First-principles data

Crystal  Symmetry  Theory  Remark  Alloy formation enthalpy from the P4/mmm parent compounds InSb2O4Br and InSb2O4Cl [meV atom⁻¹]
In2Sb4O8BrCl  I4/mmm, no. 139  optB88-vdW  doubtful: the cell and its end members may not have kept one structure  2.131